Computed values

Q: What does rev-vdW-DF2 give for the reaction Ru(EtCp)(dmpd)* + O* → Ru(dmpd)* + cyclo[C(CH2CH3)(O)CHCHCHCH]* on Ru(0001) precovered with 5.0 O per nm² (1.59 nm² cell, dmpd: 2,4-dimethylpentadienyl) (remark: a lower path, on which other bonds change too, may exist; DFT didn't follow the whole path)?
A: The Ru-C distance in the transition state (breaking bond) is 2.23 Å, the C-O distance in the transition state (forming bond) is 2.93 Å, the magnitude of the transition state's imaginary frequency (rigid slab) is 149 cm-1, the net Bader charge on the adsorbate in the transition state is -0.39 e and the zero-point correction to the forward barrier is -0.04 eV.

Q: What does RPBE//rev-vdW-DF2 give for CH₂/Ti₅Si₃(0001) with mixed Si/Ti termination (remark: the same calculation in rev-vdW-DF2 missed its lab check; its magnetic state may differ from rev-vdW-DF2's; the program warned about an electronic state)?
A: The formation energy (against CH4(g) and H2(g)) is 0.59 eV.

Task: estimate the PBE0-D3(BJ) on r2SCAN+rVV10 geometries result for one Ne atom in amorphous SiO2 (at one cell's bottleneck, in a ring of 7 Si and 7 O atoms, centred 2.26 Å from the nearest atom of the undisturbed glass, closest contact Ne to O 2.43 Å) (remark: not checked against measurements; a learned potential made the glass).
Answer: barrier to permeation (highest point of the easiest path through the glass, relative to the free gas) 0.38 eV and barrier to diffusion (highest point of the easiest path through the glass, relative to the lowest site) 0.47 eV

Task: estimate the RPBE//rev-vdW-DF2 result for the F-transfer step from adsorbed POF₃ to the Ir(111) surface, POF₃* → PF₂O* + F* (remark: not checked against measurements).
Answer: reaction energy (each species adsorbed separately) -0.72 eV

Task: estimate the scalar-relativistic r2SCAN result for a neutral Ti atom interacting with a neutral Bi atom in vacuum (spin treatment: unrestricted, state: lowest found).
Answer: net number of unpaired spins (1.3 Å apart) 3, net number of unpaired spins (1.4 Å apart) 3, net number of unpaired spins (1.5 Å apart) 3, net number of unpaired spins (1.6 Å apart) 3, net number of unpaired spins (1.8 Å apart) 3 and net number of unpaired spins (2 Å apart) 3

Task: estimate the DD-RSH-CAM result for the point defect H_O in rock-salt magnesium oxide (remark: the host's gap may be too wide; this method missed its lab check).
Answer: transition level above valence band (+1/-1) 7.94 eV and transition level below conduction band (+1/-1) 0.59 eV

Q: What does ωB97M-V/SMD//B3LYP-D4 give for the second intermediate in the aqueous cleavage of the Si-N bond of Si(OH)3-NHCH3 (a cluster model of SiCN) by water (3 further explicit waters, in pure water, associative path; at this point: adduct)?
A: The Si-N Wiberg bond order (bond to the leaving group) is 0.40, the intrinsic atomic orbital charge on the central Si is 1.85 e and the intrinsic atomic orbital charge on the leaving N is -0.61 e.

Task: estimate the optB88-vdW//r2SCAN+rVV10 result for an inhibitor layer of trimethoxy(phenyl)silane (bound by SiPh(OMe)3 → SiC9H13O3* + ½ H2) on clean W(110) surface (surface cell area 1.48 nm²) (remark: r2SCAN+rVV10 missed its lab check on layers' densities and losses; a molecule has in effect broken).
Answer: saturation coverage (until sites run out or further molecules gain over 2.0 eV less than the first) 1.3 molecules per nm²

Task: estimate the transition-state theory on HSE06-D3(BJ)//r2SCAN+rVV10 result for the reaction [C8H17O3P]H* + MoCl5 → [C8H17O3P]MoCl4* + HCl at a full inhibitor layer of octylphosphonic acid (bound by OctPO3H2 + NH2* → PC8H18O3* + NH3; 4.3 per nm²) on amorphous Si3N4 with 4.3 NH2 and 4.3 NH per nm² (1.16 nm² cell, gas at 10 Pa) (remark: not checked against measurements; from a constrained structure, not a true saddle; its edge-sharing tetrahedra may be unusually reactive; one patch of a glass that a learned potential made; the products lie above the transition state; the slab has a lower form; with estimated vibrations).
Answer: Arrhenius activation energy of the reaction from the adsorbed state (400 °C) 2.11 eV, log10 of the rate constant of the reaction from the adsorbed state in s⁻¹ (400 °C) -5.1 and log10 of the reaction probability per collision (400 °C) -18.3

Q: What does r2SCAN+rVV10 give for a Y atom (bonded to 15 C) of gaseous tris(methylcyclopentadienyl)yttrium (Y(MeCp)3) (isolated-molecule calculation)?
A: The shortest bond length Y-C is 2.65 Å and the longest bond length Y-C is 2.72 Å.

Q: What does CCSD(T)//ωB97X-D3(BJ) give for the gas-phase ion-pair formation e⁻ + nPrCHO → nPr⁺ (rearranged) + HCO⁻ + e⁻ (parent molecule: butanal) (remark: not checked against measurements)?
A: The thermochemical threshold energy at 0 K is 10.50 eV.

Task: estimate the G₀W₀@r2SCAN + r2SCAN relaxation energies result for interstitial As in zinc-blende CdS (space group F-43m) (remark: a lower state may be missing; a charge may not be stable; not converged with the cell's size; not checked against measurements).
Answer: transition level above valence band (+2/+1) 0.99 eV